Calculated properties

(111) face of bare copper, ordered monolayer of the alkyne C6H10 (R-C≡CH → RCC* + ½ H2, R = butyl); r2SCAN+rVV10 on rev-vdW-DF2 geometries (remark: not checked against measurements; a small difference, which magnifies errors); ΔE per added molecule (3.64 → 4.55 molecules/nm², ΔE < 0 favorable) -0.7 eV; ΔE per added molecule (4.55 → 5.21 molecules/nm², ΔE < 0 favorable) -1.5 eV